Calculated properties

According to DFT-PBEsol, SnCuAg2 (Pmn21) has a d_max from Cu to its first coordination shell of 2.929 Å.